Simulation summary

When Al₄Nb₄Si₂C₉ (space group P-3m1) is calculated with DFT (r2SCAN), the G is 163 GPa and the elastic modulus (E) is 397 GPa.
We ran DFT (r2SCAN) on BeLu₂O₄ (space group Pnma) and found that its G is 87 GPa and its elastic modulus (E) is 223 GPa.
We ran r²SCAN+U on Mn₂Ni₁₁O₁₃ (space group P-1) and found that its G is 100 GPa and its elastic modulus (E) is 258 GPa.
We ran r²SCAN+rVV10 on GeN (space group P6₃/mmc) and found that its G is 66 GPa and its elastic modulus (E) is 159 GPa.
We ran DFT (r2SCAN) on Ba3InAs3 (space group Pnma) and found that its G is 19 GPa and its elastic modulus (E) is 48 GPa.
We ran DFT (r2SCAN) on Ho₂SiO₄Te (space group Pbcm) and found that its G is 62 GPa and its elastic modulus (E) is 159 GPa.
We ran DFT (r2SCAN) on Co₇SrSi₃ (space group P4/nmm) and found that its G is 47 GPa and its elastic modulus (E) is 114 GPa.
When Al₃₂Co₁₅Hf₁₂ (space group P4/mmm) is calculated with DFT (r2SCAN), the G is 102 GPa and the elastic modulus (E) is 246 GPa.
When BeSrSi₂S₆ (space group I4/mcm) is calculated with r²SCAN+rVV10, the G is 23 GPa and the elastic modulus (E) is 57 GPa.
We ran r²SCAN+rVV10 on ScBiNa₂Te₄ (space group P2/m) and found that its G is 21 GPa and its elastic modulus (E) is 53 GPa.
When Al₅GaO₉ (space group Cc) is calculated with DFT (r2SCAN), the G is 152 GPa and the elastic modulus (E) is 380 GPa.
We ran DFT (r2SCAN) on PbInHf₁₂Ge₄C₆ (space group P-6) and found that its G is 101 GPa and its elastic modulus (E) is 249 GPa.
When MnPbF₈ (space group C2/m) is calculated with r²SCAN+rVV10, the G is 14 GPa and the elastic modulus (E) is 35 GPa.
We ran DFT (r2SCAN) on AgNb2O6 (space group Immm) and found that its G is 97 GPa and its elastic modulus (E) is 247 GPa.
We ran r²SCAN+rVV10 on NiMg₃SbTe₂ (space group R3m) and found that its G is 32 GPa and its elastic modulus (E) is 81 GPa.
We ran DFT-PBEsol on Zr₆GeN₂Te (space group Pmmn) and found that its G is 85 GPa and its elastic modulus (E) is 216 GPa.
When pseudowollastonite-type SrGeO3 (space group C2/c) is calculated with r²SCAN+rVV10, the G is 39 GPa and the elastic modulus (E) is 99 GPa.
When NdThGeTaO₈ (space group C2) is calculated with DFT (r2SCAN), the G is 48.7 GPa and the elastic modulus (E) is 133 GPa.
We ran r²SCAN+U+rVV10 on CuGdO₃ (space group R-3c) and found that its G is 85 GPa and its elastic modulus (E) is 221 GPa.
We ran DFT (r2SCAN) on Mg₂₂Tb₆Li (space group R3m) and found that its G is 22 GPa and its elastic modulus (E) is 56 GPa.
We ran r²SCAN+rVV10 on TiIn₂Te₄ (space group I-4) and found that its G is 12 GPa and its elastic modulus (E) is 32 GPa.
We ran r²SCAN+rVV10 on Au₁₁Be₆AgO₂₄ (space group P-1) and found that its G is 54 GPa and its elastic modulus (E) is 144 GPa.
We ran DFT (r2SCAN) on lanthanum hexaboride (space group Pm-3m) and found that its G is 141 GPa and its elastic modulus (E) is 335 GPa. When it is measured, the Young's modulus is 400 GPa.
When MgPS3F (space group R-3) is calculated with r²SCAN+rVV10, the G is 15 GPa and the elastic modulus (E) is 37 GPa.
We ran DFT (r2SCAN) on La₁₆OTe₃₁ (space group Cm) and found that its G is 26 GPa and its elastic modulus (E) is 65 GPa.
When Pt₅Mg₂Ge (space group Pbam) is calculated with DFT (r2SCAN), the G is 77 GPa and the elastic modulus (E) is 204 GPa.
We ran r²SCAN+rVV10 on InPd₂KGe (space group P4/nmm) and found that its G is 16 GPa and its elastic modulus (E) is 43 GPa.
We ran DFT (r2SCAN) on GaAu₃CuY₃CaSi₃ (space group P6₃/mmc) and found that its G is 40 GPa and its elastic modulus (E) is 104 GPa.
We ran r²SCAN+rVV10 on MgS (space group F-43m) and found that its G is 21 GPa and its elastic modulus (E) is 56 GPa.
When W₂IrGaY₂O₁₂ (space group P2₁) is calculated with DFT (r2SCAN), the G is 87 GPa and the elastic modulus (E) is 225 GPa.
We ran DFT (r2SCAN) on Mo₄N₅ (space group C2/m) and found that its G is 211 GPa and its elastic modulus (E) is 522 GPa.
We ran r²SCAN+rVV10 on rhodium sulfate (space group R-3) and found that its G is 42 GPa and its elastic modulus (E) is 108 GPa.